Calculated properties

Ba3Nb2O8 [C2/c, no. 15] by r²SCAN -> magnetic moment per atom 0.00 Bohr magnetons per atom
Sr3Lu2Fe2Nb2As2N6S [I4/mmm, no. 139] by r²SCAN -> magnetic moment per atom 0.00 Bohr magnetons per atom
GdAlO3 perovskite [Pnma, no. 62] by a test of r2SCAN's magnetic order (no splitting calculated) (remark: not an altermagnet) -> mean AM spin splitting at the HSE06 level 0.000 eV
V2O(PO4) [I41/amd, no. 141] by r2SCAN+U -> mean atomic volume 11.3 A^3/atom
CsMg(BF4)3 [R-3], (0001) surface by r²SCAN -> E_vac − E_VBM 8.26 eV
cubic antiperovskite Mn3CuN by r²SCAN -> K_0 133 GPa
Mn2FeRuO6 [Ibca, no. 73] by r2SCAN+U -> site magnetic moment (max.) 3.90 Bohr magnetons, magnetisation μ_0M 0.22 T, abs(P(E_F)) 100 %, magnetic energy difference ΔE = E_other − E_FM (lowest-energy other order) -26 meV per magnetic atom
Mg3HfO5 [Pc, no. 7] by r²SCAN -> formation energy from the elements -3.21 eV per atom
Ni2TeS2 [P-6m2, no. 187] by r2SCAN+rVV10 -> mean atomic volume 17.0 A^3/atom
YZr4O9 [P1, no. 1] by a test of r2SCAN's magnetic order (no splitting calculated) (remark: not an altermagnet) -> mean AM spin splitting at the HSE06 level 0.000 eV
Ta2NbMn3(10-12) slab [P-3m1, no. 164], non-spin-polarized by r²SCAN -> workfunction 4.67 eV
Bi2CuInO6 [Pbam] by r2SCAN+rVV10 -> formation energy from the elements -1.26 eV per atom
TlCd3O(OH)4F3 [P1] by r2SCAN+rVV10 -> density 6.28 g/cm3, decomposition energy (negative if stable) 19 meV/atom, cohesive energy per atom 3.55 eV per atom
Pt8ReO4(PO4)(SO4)6 [P2, no. 3] by r²SCAN -> decomposition energy (negative if stable) 32 meV/atom
CuGa [P-3m1, no. 164] by r²SCAN -> magnetic moment per atom 0.00 Bohr magnetons per atom
Ta3Mn3C [Fd-3m] by GGA-PBEsol -> K_0 271 GPa
MnNiZn2Ge2 [P-4m2, no. 115] by r²SCAN -> formation energy from the elements -0.12 eV per atom
Sc2Rh [I4/mcm] by r²SCAN -> density 5.34 g/cm3, decomposition energy (negative if stable) 29 meV/atom, cohesive energy per atom 5.20 eV per atom, N(E_F) 1.01 per eV per atom
high-temperature hexagonal BaAl2O4(10-12) slab by r²SCAN -> surface formation energy 1.51 J/m^2
La7Bi2Br6 [Fm-3m, no. 225] by HSEsol -> formation energy from the elements -1.47 eV per atom
Cu2MnTiO6 [P2/m, no. 10] by r2SCAN+U (remark: the magnetic order is undecided) -> site magnetic moment (max.) 2.59 Bohr magnetons, magnetisation μ_0M 0.00 T, abs(P(E_F)) 40 %, magnetic energy difference ΔE = E_other − E_FM (lowest-energy other order) -11 meV per magnetic atom
Ag2RuCO2F6 [P-1] by HSE -> calculated bandgap energy 2.34 eV
CaNb4Pd2 [P-1, no. 2] by r²SCAN -> mean atomic volume 18.5 A^3/atom
MgPdBi2 [Pm] by r2SCAN+rVV10 -> formation energy from the elements -0.32 eV per atom
Pb2ScOsO6 [Ima2, no. 46] by HSE -> calculated bandgap energy 0.00 eV
Sc2TiSe5 [C2/m, no. 12] by the learned potential PET-MAD, at its own relaxed structure and not DFT's -> volume after relaxation with a machine learning potential 24.24 A^3/atom, formation energy ΔE_f with structures relaxed and evaluated by a machine-learned interatomic potential -1.670 eV per atom, ML-potential decomposition energy (negative if stable, all structures relaxed with the same potential) 58 meV/atom
BaMgSbBr [P4/nmm, no. 129] by r²SCAN -> K_0 31 GPa
RbSnAs [P63mc, no. 186] by HSE06 with spin-orbit coupling -> calculated bandgap energy 0.62 eV
AgCo2O4 [C2/m, no. 12] by r2SCAN+U -> formation energy from the elements -0.78 eV per atom
LaMgNiN3 [P21/m, no. 11] by r²SCAN -> formation energy from the elements -0.71 eV per atom
LaYGa2O6 [C2/c, no. 15] by r²SCAN -> formation energy from the elements -2.99 eV per atom
Mn2CoPd2 [I4/mmm, no. 139] by r²SCAN -> mean atomic volume 13.8 A^3/atom